Simulation summary

1. interstitial H near the interface of amorphous Al2O3 on ZnO(11-20), 5.5 Å from interface 1 on the ZnO side, binds 1 O when charged +1 and 3 Zn when charged -1: HISS (remark: one site in one model; a metastable level in HSE06; the same calculation in HSE06 missed its lab check) 0/-1 CTL relative to the ZnO VBM 2.63 eV